Computed values

* OH-terminated amorphous Al₂O₃ (7.2 OH nm⁻²), F atom (bonded to C; one of 2 alike) of intact adsorbed CF2, adsorbed at a surface density of 0.90 × 10¹⁴ per cm²: PBEsol ΔSCF on r²SCAN+rVV10 geometries (remark: its lab check passed, but had no case like this; one small patch, and a learned potential made the glass; the surface is metastable, as it has a lower form; at best metastable, as a reacted form is lower; a bond of the surface opens) core-level F 1s binding energy (from the vacuum level of the adsorbate-free surface, calibrated to one measured line) 690.94 eV
* fluorinated monoclinic HfO2(-111), with 18.3 F per nm², surface F atom (bonded to Hf; 0.5 Å below the adsorbate-free surface's top heavy atom) beside intact adsorbed acetic acid, coverage 0.76 per nm²: PBEsol ΔSCF on r²SCAN+rVV10 geometries (remark: its lab check passed, but had no case like this; the surface is metastable, as it has a lower form; a bond of the surface opens) core-level F 1s binding energy (from the vacuum level of the adsorbate-free surface, calibrated to one measured line) 691.07 eV
* OH-terminated amorphous InGaZnO₄ (6.9 OH nm⁻²), F atom (bonded to C; one of 2 alike) of intact adsorbed CF2, adsorbed at a surface density of 0.86 × 10¹⁴ per cm²: PBEsol ΔSCF on r²SCAN+rVV10 geometries (remark: its lab check passed, but had no case like this; one small patch, and a learned potential made the glass; the surface is metastable, as it has a lower form; a bond of the surface opens) core-level F 1s binding energy (from the vacuum level of the adsorbate-free surface, calibrated to one measured line) 691.30 eV
* pristine p(2×2)-reconstructed Si(100) with buckled dimers, F atom (bonded to Si, and to Si of the surface) of intact adsorbed SiMe3F, adsorbed at a surface density of 0.85 × 10¹⁴ per cm²: PBEsol ΔSCF on r²SCAN+rVV10 geometries (remark: its lab check passed, but had no case like this; at best metastable, as a reacted form is lower) core-level F 1s binding energy (from the vacuum level of the adsorbate-free surface, calibrated to one measured line) 692.33 eV
* α-cristobalite SiO2(101) with 4.9 single silanols per nm², F atom (bonded to Ge) of intact adsorbed GeF4, coverage 0.61 per nm²: r²SCAN ΔSCF on r²SCAN+rVV10 geometries (remark: its lab check passed, but had no case like this; at best metastable, as a reacted form is lower) core-level F 1s binding energy (from the vacuum level of the adsorbate-free surface, calibrated to one measured line) 691.60 eV
* Ru(0001)-(2×2) with 0.25 ML of O in hcp sites, F atom (bonded to Hf; one of 2 alike) of intact adsorbed HfF4, adsorbed at a surface density of 0.99 × 10¹⁴ per cm²: r²SCAN ΔSCF on r²SCAN+rVV10 geometries (remark: its lab check passed, but had no case like this) core-level F 1s binding energy (from the Fermi level, calibrated to one measured line) 684.24 eV
* clean InP(110), F atom (bonded to In of the surface) of reacted XeF2 (split into Xe (with no bond to the surface), F (on P) and F (on In)), adsorbed at a surface density of 0.68 × 10¹⁴ per cm²: r²SCAN ΔSCF on r²SCAN+rVV10 geometries (remark: its lab check passed, but had no case like this; other products may be lower) core-level F 1s binding energy (from the vacuum level of the adsorbate-free surface, calibrated to one measured line) 687.49 eV
* pristine Mo(110), F atom (in F3W; bonded to W, and to Mo of the surface; one of 2 alike) of the adsorbed product of the step WF4* → WF3* + F* (earlier: WF6 dissociates at its bond to F, then the fragment gives F to the face), adsorbed at a surface density of 0.89 × 10¹⁴ per cm²: r²SCAN ΔSCF on r²SCAN+rVV10 geometries (remark: its lab check passed, but had no case like this; the product may have lower forms) core-level F 1s binding energy (from the Fermi level, calibrated to one measured line) 684.48 eV